Crystal	Space group	System	Theory	Remark	Binding energy of the lowest direct exciton [eV]	Energy of the lowest bright exciton [eV]	Refractive index at 589 nm with excitons
rhombohedral LaHBrI	R3m	pressurized to 1 GPa	HSE06+BSE	doubtful	0.441	3.978	2.377